First-principles data

r2SCAN + a Boltzmann size-effect model run on LuAlSi [Cmcm, #63], monocrystalline, zero surface specularity, mean over crystallographic orientations (remark: not checked against measurements; its bulk resistivity comes from a calculation that missed its lab check) finished: ρ(295 K) of a square wire, w = h = 5 nm = 60.6 μΩ-cm, ρ(295 K) of a square wire, w = h = 10 nm = 38.5 μΩ-cm, ρ(295 K) of a square wire, w = h = 20 nm = 27.3 μΩ-cm, ρ(295 K) of a square wire, w = h = 50 nm = 20.6 μΩ-cm
r2SCAN + a Boltzmann size-effect model run on LiIr3 [Imm2], (111) top surface, current along [10-1], single crystal with fully diffuse surfaces (remark: not checked against measurements; its bulk resistivity comes from a calculation that missed its lab check) finished: ρ(295 K) of a square wire, w = h = 5 nm = 28.7 μΩ-cm, ρ(295 K) of a square wire, w = h = 10 nm = 22.2 μΩ-cm, ρ(295 K) of a square wire, w = h = 20 nm = 18.6 μΩ-cm